Computed values

compound & case & theory & remark & result \\
\hline
aqueous-phase W–O bond scission in the WO$_3$ cluster model WO$_2$(OH)-OWO$_2$OH by HO$_2$⁻ without O–O cleavage in the anion & 3 additional explicit H₂O, etchant at 1 mol L⁻¹, path starting with binding of the new group at the metal center & ωB97M-V/C-PCM//B3LYP-D4 & this method missed its lab check; includes the metal's uptake of water; the metal may hold too few waters; forms with a further bridge, which can be much lower, were left out & Gibbs energy change ΔG for forming the prereaction complex from the separated reactants at 25 °C -113.1 kJ mol⁻¹; Gibbs free energy at 25 °C of intermediate Int1 (after the metal binds a new ligand other than water, before bond cleavage) referenced to the infinitely separated reactants -108.5 kJ mol⁻¹; ΔG(separated reactants → Int2) at 25 °C, with the bond still intact and a new ligand other than water on the metal -111.7 kJ mol⁻¹; Gibbs free energy of the product complex relative to the separated reactants at 25 °C -82.8 kJ mol⁻¹ \\
aqueous cleavage of the Sc-N bond of Sc(OH)2(H2O)-NHSc(OH)2(H2O) (a cluster model of ScN) by H2O2 (keeping its O-O bond) & 3 additional explicit H₂O, etchant at 1 mol L⁻¹, path starting with binding of the new group at the metal center & PBE0-D3(BJ)/SMD//B3LYP-D4 & this method missed its lab check; includes the metal's uptake of water; the metal may hold too few waters; forms with a further bridge, which can be much lower, were left out & Gibbs energy change ΔG for forming the prereaction complex from the separated reactants at 25 °C -41.7 kJ mol⁻¹; G(TS1) − G(separated reactants) for Sc–O formation at 25 °C -33.7 kJ mol⁻¹; Gibbs free energy at 25 °C of intermediate Int1 (after the metal binds a new ligand other than water, before bond cleavage) referenced to the infinitely separated reactants -48.0 kJ mol⁻¹; relative free energy of the second transition structure (H transfer) at 25 °C, with the sum of the isolated reactants set to zero -46.1 kJ mol⁻¹; ΔG(separated reactants → Int2) at 25 °C, with the bond still intact and a new ligand other than water on the metal -63.3 kJ mol⁻¹; Gibbs energy ΔG at 25 °C of transition state 3 (scandium–nitrogen bond cleavage accompanied by hydrogen transfer) referenced to infinitely separated reactants -6.5 kJ mol⁻¹ \\